{"formula": "the gas-phase dissociative electron attachment e⁻ + ZrCl(OH) → ZrCl⁻ + OH", "xc": "CCSD(T)//ωB97X-D3(BJ)", "remark": "not checked against measurements; a ground state's spin is unsure", "thermochemical threshold Eth(0 K) [eV]": 4.55}